DFT results

rhombohedral Y₄P₂S (space group #166), (0001) surface plane by r²SCAN -> E_vac − E_F 3.4 eV
trigonal Na₅K₂F (space group #164), (01-11) surface plane by r²SCAN -> E_vac − E_F 2.5 eV
tetragonal CuFe (space group #123), (101) surface plane by r²SCAN -> E_vac − E_F 4.8 eV
hexagonal OsW₂N (space group #187), (0001) surface plane by r²SCAN -> E_vac − E_F 5.6 eV
cubic AlPt₂ (space group #225), (110) surface plane by r²SCAN -> E_vac − E_F 5.0 eV
V2Mo3 (space group R-3m), (01-15) surface by r²SCAN -> E_vac − E_F 4.6 eV
orthorhombic VTiO₄ (space group #65), (010) surface plane by GGA-PBEsol -> E_vac − E_F 5.3 eV
MoZn2 (space group P63/mmc), (11-22) surface by GGA-PBEsol -> E_vac − E_F 4.5 eV